Computed values

PbKSeI [R3m]
functional: DFT (PBEsol)
second-order elastic constant C33: 39.33 GPa
second-order elastic constant C44: 17.87 GPa
Poisson's ratio (Voigt–Reuss–Hill average): 0.285
polycrystalline longitudinal sound velocity: 2.805 km/s
transverse sound velocity v_t of the polycrystalline aggregate: 1.539 km/s
elastic-constant Debye temperature T_D: 156.5 K

V3C [Cmcm]
functional: optB86b-vdW
remark: doubtful: it includes the strain energy of another functional's geometry
formation energy from the elements: -0.39 eV/atom

ZnMnSr2O2Se2 [Cm]
functional: r2SCAN meta-GGA
theoretical density: 4.799 g/cm3
avg. NN distance r_NN: 2.189 Å
length of lattice vector a: 7.004 Å
unit-cell edge length b: 4.047 Å
c-axis length: 11.85 Å
β angle of the conventional unit cell: 90.08 degrees

ordered Ta3ZnAl0.5In1.5 [I4mm]
functional: HSE06 hybrid DFT
mean atomic volume: 17.7 Å³ per atom

ordered In0.75Ga0.25Sb0.25As0.75 [Amm2], biaxially strained by +3.6% in the (100) plane
functional: HSE06 hybrid DFT
energy difference ΔE with respect to the unstrained lattice: 27.72 meV per atom
mean in-plane stress (negative in compression): 3.685 GPa

ZrCoZn [Cmcm], +0.8% uniaxial strain along [001]
functional: r2SCAN meta-GGA
mean atomic volume: 15.2 Å³ per atom

NbPt2 [I4/mmm]
functional: vdW-DF
min. optical phonon freq. at Γ (imag. as negative): 102.0 cm^-1

GaTlSSe [C2/m], [100] axis strained uniaxially by +3%
functional: SCAN+rVV10
mean atomic volume: 24.6 Å³ per atom

TlCuAgInCl6 [R3]
functional: r2SCAN meta-GGA
CBM effective mass: 0.56 mₑ

AgPdCa [Imma]
functional: PET-OMat-S (machine-learned potential)
B_0: 74 GPa

SrAsH [P21/m]
functional: DFT (PBEsol)
direction-averaged hole mass m_h (harmonic mean): 0.231 mₑ
G_Hill: 22.20 GPa
Hill Young's modulus E_H: 55.49 GPa
Poisson's ratio (Voigt–Reuss–Hill average): 0.250
polycrystalline longitudinal sound velocity: 3.971 km/s

HfCdAg2Se2Te2 [Fmm2]
functional: DD-PBE0
theoretical band gap: 1.43 eV

RhTiLiGe [F-43m]
functional: RPA@r2SCAN
formation energy from the elements: -0.73 eV/atom

MgY3N [Pm-3m], -3% biaxial strain in the (001) plane
functional: r2SCAN meta-GGA
remark: doubtful: the average over energy may be far from the value at the Fermi level itself, and can even change the other way
DOS within ~0.2 eV of E_F: 0.909 states/eV per atom

Al2CdGeN4 [I-42m]
functional: N12
static k value: 9.7

Au3Pt [C2/m], biaxially strained by +2.4% in the (001) plane
functional: optB88-vdW
mean atomic volume: 17.6 Å³ per atom

BeNa2GeSe3S [P1], biaxially strained by +0.75% in the (001) plane
functional: r2SCAN meta-GGA
remark: without LO-TO splitting
ω_max(Γ): 521 cm^-1

Ti2PtPd [P4/mmm]
functional: DFT (PBEsol)
formation energy from the elements: -0.76 eV/atom

ZnHgCdTe3 [P3m1]
functional: DFT (PBEsol)
B_0: 44 GPa

NbTiO4 [I-4m2], [001] axis strained uniaxially by -1%
functional: HSE06 hybrid DFT
mean atomic volume: 12.4 Å³ per atom

BiSnCu [P63mc], under 4 GPa
functional: r2SCAN meta-GGA
DOS within ~0.2 eV of E_F: 0.398 states/eV per atom

ZrIn2MgN4 [I-42m]
functional: TM
direction-averaged hole mass m_h (harmonic mean): 2.297 mₑ

AgPtTi4 [P4/mmm]
functional: DFT (PBEsol)
DOS within ~0.2 eV of E_F: 0.589 states/eV per atom

Ga3In3Sb2P4 [Cm], biaxially strained by +0.8% in the (001) plane
functional: CHGNet 0.3.0+D3(BJ) (machine-learned potential)
mean atomic volume: 24.7 Å³ per atom